| crystal | symmetry | case | functional | result |
|---|---|---|---|---|
| TiCuB | Cmcm | (001)-plane biaxial strain: -0.75% | N12 | volume per atom 10.6 A^3/atom |
| NbTiMo₂ | Imm2 | at the lattice parameters of NbWMo₂ | BEEF-vdW | computed bandgap energy 0.00 eV |